[optB88-vdW//rev-vdW-DF2] the reaction cyclo[C(CHC)CHCHCHCH]* → CHCHCHC(CH)CHC* on Ru(0001) (remark: not checked against measurements): ΔE_rxn (species adsorbed separately) = 0.44 eV
[RPBE//rev-vdW-DF2] SiH4(ads) → SiH3(ads) + H(ads) on Rh(111) at a Cl precoverage of 4.0 nm⁻², 1.01 nm² cell (remark: not checked against measurements; an adsorbed state may be short-lived; it may split as it lands): ΔE_rxn (species adsorbed separately) = -1.45 eV
[r2SCAN+rVV10//rev-vdW-DF2] BHOH* → BOH* + H* on Mo(110) (remark: not checked against measurements): ΔE_rxn (species adsorbed separately) = -0.19 eV
[ωB97M-V//r2SCAN+rVV10] OH-terminated amorphous HfO2 (6.7 OH nm⁻²), reaction C5H7O2* + H2 → Hacac + H* at a full inhibitor layer of acetylacetone (enol) (bound by Hacac + OH* → C5H7O2* + H2O; 3.3 per nm²), 1.19 nm² cell (remark: r2SCAN+rVV10 missed its lab check on layers' densities and losses; one patch of a glass that a learned potential made): overall energy change of reaction from isolated reactants to isolated products = 2.68 eV
[HSE06-D3(BJ)//r2SCAN+rVV10] OH-terminated amorphous SiO2 (4.1 OH nm⁻²), reaction O-H* + Hf(OtBu)4 → O-Hf(OtBu)3* + tBuOH (Hf(OtBu)4 = tetrakis(tert-butoxo)hafnium) at a full inhibitor layer of acetic acid (bound by AcOH + OH* → C2H3O2* + H2O; 3.4 per nm²), less one molecule per cell,, 1.45 nm² cell (remark: not checked against measurements; one patch of a glass that a learned potential made; the slab has a lower form): reaction energy before product desorption, relative to the separated reactants = -1.27 eV
[r2SCAN+rVV10//rev-vdW-DF2] the reaction CHCH2CCCHCHC* + O* → CHCHCCCHCHC* + OH* on Ir(211) (remark: not checked against measurements): ΔE_rxn (species adsorbed separately) = -0.11 eV
[optB88-vdW//r2SCAN+rVV10] pristine (100) surface of TiN, reaction HBpin → C6H12BO2* + H* (by C-H scission, on the surface's metal atoms; HBpin = pinacolborane), 1.16 nm² cell (remark: not checked against measurements): reaction energy from the separated reactants to the adsorbed products, with the surface annealed = -0.05 eV
[optB88-vdW//rev-vdW-DF2] SiFI2* → SiFI* + I* on the Si/Ti-terminated C54-TiSi2(131) surface (lattice parameters a < b < c) (remark: not checked against measurements): ΔE_rxn (species adsorbed separately) = -0.73 eV